Calculations on In3As2P (space group No. 36) with BLYP+D3(BJ) yield a formation energy from the elements of -0.22 eV per atom.
With PET-OMat-S+D3(BJ) (machine-learned potential), we obtain for a sheet of AgCuI2 (silver copper iodide) (space group No. 11) (1 monolayer) a formation energy from the elements of -0.23 eV per atom.
In the lab, GaN (P63mc) shows a formation enthalpy of -37.7 kcal/mol (N2 equilibrium pressure). With PET-OMat-S (machine-learned potential), we obtain for zinc-blende gallium nitride (space group No. 216) a formation energy from the elements of -0.52 eV per atom.
Calculations on a sheet of As4SO2Se3 with GGA-PBE yield a formation energy from the elements of -0.30 eV per atom.